First-principles data

Formula	System	Theory	Remark	Free surface segregation energy E_seg (bulk Mo substitutional reference, most stable site on either fracture surface, exothermic negative) [eV]
Bi at the (530)[001] Σ17 symmetric tilt GB in bcc Mo	1 solute atom per 0.87 nm²	r²SCAN	not checked against measurements	-4.84